Calculated properties

the formation of the loosely bound complex SnF3(C2H4)⁻ and a free F atom by DEA to SnF4(C2H4) in the gas phase was studied in r2SCAN-D4//ωB97X-D3(BJ) (remark: not checked against measurements), where its 0 K thermochemical threshold energy equals 0.70 eV.